Crystal & Symmetry & Theory & Density-of-states mass of conduction electrons [m_e] & Effective density of states at the conduction band edge at 300 K [cm^-3] & ΔE to next CB [eV] & Hole effective mass [m_e] & Valence-band density-of-states effective mass [m_e] & Effective DOS N_v (T = 300 K) [cm^-3] \\
\hline
AlMgNO & Pca2₁ & r2SCAN & 0.33 & 4.8e+18 & 2.87 & 1.7 & 4.3 & 2.3e+20 \\
Ag₃F₃MoO₃ & R3 & r2SCAN & 2.6 & 1e+20 & 0.67 & 3.8 & 12 & 1.1e+21 \\